formula & space group & case & functional & theoretical lowest direct band-gap energy E$_{dir}$ [eV] \\
\hline
SrLa$_2$SnO$_6$ & R3, no. 146 & same cell size and shape as CaLa$_2$SnO$_6$ & DFT (r2SCAN) & 5.053 \\